First-principles data

chd adsorbed on Ru(0001) precovered with 11.8 F per nm², 1.02 nm² cell, chd: 1,3-cyclohexadiene
functional: optB88-vdW//rev-vdW-DF2
remark: the same calculation in rev-vdW-DF2 missed its lab check on clean surfaces; includes a transfer of charge that depends on the cell, and is probably overstated; it binds differently on the clean surface
shift in adsorption energy vs. the clean surface (positive if weaker): 0.92 eV

MoBr₄ on CH₃/Mo(110) at a precoverage of 7.1 CH₃/nm², lateral cell area: 1.12 nm²
functional: r2SCAN+rVV10//rev-vdW-DF2
remark: the same calculation in rev-vdW-DF2 missed its lab check on clean surfaces; an adsorbed state may be short-lived; it may split as it lands
shift in adsorption energy vs. the clean surface (positive if weaker): 4.87 eV

IrCl₃ on CH₃/Ir(111) at a precoverage of 7.8 CH₃/nm², lateral cell area: 1.03 nm²
functional: optB88-vdW//rev-vdW-DF2
remark: the same calculation in rev-vdW-DF2 missed its lab check on clean surfaces; it may split as it lands
shift in adsorption energy vs. the clean surface (positive if weaker): 2.63 eV